PBE run on Al3GaSb4 [P-43m], at 3 GPa finished: unit cell dimension a = 6.115 Å, density = 4.630 g/cm^3, ⟨d_NN⟩ = 2.647 Å, shortest Sb–neighbor distance in the first coordination shell = 2.646 Å, longest Sb–X distance (X = first-shell neighbor) = 2.649 Å, relative volume change = -5.319 %
PBE+D3(BJ) run on Pt1 S2 Se2 Sn1 [P2/m, no. 10] finished: unit cell dimension a = 5.422 Å, lattice parameter b = 3.734 Å, lattice constant c = 6.404 Å, density = 6.864 g/cm^3, ⟨d_NN⟩ = 2.478 Å, lattice angle β of the conventional cell = 91.08 °
PBEsol run on Bi1 Cr1 O3 [P4mm, no. 99], at 6 GPa finished: unit cell dimension a = 3.797 Å, lattice constant c = 3.932 Å, density = 9.051 g/cm^3, ⟨d_NN⟩ = 1.994 Å, mean distance between the chromium site and the 5 closest atoms = 1.909 Å [measured: Bi1 Cr1 O3 (perovskite, C2/c) at ambient pressure: density 8.715 g/cm³ (from unit-cell volume)]
PBEsol run on Li2 Nb1 O6 Ta1 [R3, no. 146], +1.5% uniaxial strain along [1-100] finished: unit cell dimension a = 5.192 Å, lattice constant c = 13.74 Å, density = 6.010 g/cm^3, ⟨d_NN⟩ = 1.932 Å, shortest Li–neighbor distance in the first coordination shell = 2.038 Å, longest Li–X distance (X = first-shell neighbor) = 2.305 Å
LDA run on In6AlP7 [I-4m2], +3% biaxial strain in the (001) plane finished: unit cell dimension a = 4.210 Å, lattice constant c = 38.95 Å, density = 4.488 g/cm^3, ⟨d_NN⟩ = 2.514 Å, shortest Al–neighbor distance in the first coordination shell = 2.416 Å, longest Al–X distance (X = first-shell neighbor) = 2.416 Å
PBEsol run on Au1 Sb2 Sn2 [Aea2, no. 41], +1% biaxial strain in the (001) plane finished: unit cell dimension a = 6.633 Å, lattice parameter b = 12.19 Å, lattice constant c = 6.337 Å, density = 8.791 g/cm^3, ⟨d_NN⟩ = 2.857 Å, shortest Au–neighbor distance in the first coordination shell = 2.854 Å
PBE run on Hf2 S1 [P63/mmc, no. 194], +1.5% biaxial strain in the (11-20) plane finished: unit cell dimension a = 3.410 Å, lattice constant c = 11.97 Å, density = 10.87 g/cm^3, ⟨d_NN⟩ = 2.647 Å, shortest Hf–neighbor distance in the first coordination shell = 2.647 Å, longest Hf–X distance (X = first-shell neighbor) = 2.660 Å [measured: unstrained Hf2 S1 (P63/mmc): density 11 g/cm³ (x-ray); unstrained Hf2 S1 (hexagonal, P63/mmc): a = 3.374, c = 11.788 Å]
PBEsol run on In2GeGa2Te5 [R3m], -1.5% biaxial strain in the (0001) plane finished: unit cell dimension a = 4.177 Å, lattice constant c = 52.20 Å, density = 6.820 g/cm^3, ⟨d_NN⟩ = 2.951 Å, shortest Te–neighbor distance in the first coordination shell = 2.876 Å, longest Te–X distance (X = first-shell neighbor) = 3.076 Å
PBEsol run on Hf1 Nb1 Si4 Ti2 [Pmmm, no. 47] finished: unit cell dimension a = 3.618 Å, lattice parameter b = 4.443 Å, lattice constant c = 7.569 Å, density = 6.543 g/cm^3, ⟨d_NN⟩ = 2.591 Å, shortest Si–neighbor distance in the first coordination shell = 2.555 Å
PBEsol run on Nb1 O6 Pb2 Sb1 [Amm2, no. 38], +2.4% biaxial strain in the (001) plane finished: unit cell dimension a = 6.174 Å, lattice parameter b = 4.077 Å, lattice constant c = 12.63 Å, density = 7.623 g/cm^3, ⟨d_NN⟩ = 2.061 Å, shortest Sb–neighbor distance in the first coordination shell = 2.034 Å
PBE run on La2 O6 Ru1 V1 [P4/mmm, no. 123], at 7.5 GPa finished: unit cell dimension a = 3.938 Å, lattice constant c = 7.626 Å, density = 7.382 g/cm^3, ⟨d_NN⟩ = 2.083 Å, shortest La–neighbor distance in the first coordination shell = 2.714 Å, longest La–X distance (X = first-shell neighbor) = 2.786 Å
PBEsol run on O4 Ti1 Zr1 [Pmma, no. 51], -1.5% uniaxial strain along [010] finished: unit cell dimension a = 3.900 Å, lattice parameter b = 3.821 Å, lattice constant c = 10.25 Å, density = 4.417 g/cm^3, ⟨d_NN⟩ = 1.976 Å, shortest Zr–neighbor distance in the first coordination shell = 2.005 Å [measured: unstrained O4 Ti1 Zr1 (orthorhombic, Pbcn): density 5.15 g/cm³ (theoretical density from unit cell)]